Computed values

Q: What does Boltzmann equation in r2SCAN+U give for Ca5 Mn1 O6 (C2/m)?
A: The mean width of the phonons, as a share of their frequency, at 300 K by the Boltzmann equation in r2SCAN+U is 3.98 %.

Q: What does Boltzmann equation in r2SCAN+U give for Al2VO5 (C2/c) (temperature: 300, grain: 50)?
A: The mean width of the phonons, as a share of their frequency, at 300 K by the Boltzmann equation in r2SCAN+U is 1.32 % and the share of the lattice thermal conductivity that is tunnelling between modes at 300 K by the Boltzmann equation in r2SCAN+U is 4.55 %.

Task: estimate the Boltzmann equation in r2SCAN+U result for Cr1 Mg30 Mn1 O32 (P4/mmm).
Answer: mean width of the phonons, as a share of their frequency, at 300 K by the Boltzmann equation in r2SCAN+U 1.10 %

Task: estimate the Boltzmann equation in r2SCAN+U result for Mn1 O5 V2 (Cmcm) (temperature: 300).
Answer: mean width of the phonons, as a share of their frequency, at 300 K by the Boltzmann equation in r2SCAN+U 2.90 % and share of the lattice thermal conductivity that is tunnelling between modes at 300 K by the Boltzmann equation in r2SCAN+U 8.41 %